We ran r2SCAN on HSE06 geometries on a nitrogen–silver defect pair (N_{O}–Ag_{Zn}) in B4 zinc oxide (charge -1, spin 1/2, about C3v symmetry, nucleus: Ag with 1 N at 2.14 Å and 3 O at 2.25 to 2.26 Å, part of the defect, 2.14 Å from the atom with the most spin) (remark: transition-metal guests' couplings missed their lab check; the orbital term is left out, and may be large) and found that its Fermi contact term a for ¹⁰⁷Ag is -20.8 MHz and its ¹⁰⁷Ag dipolar hyperfine coupling T (A_∥ = a_iso + 2T) is -25.2 MHz.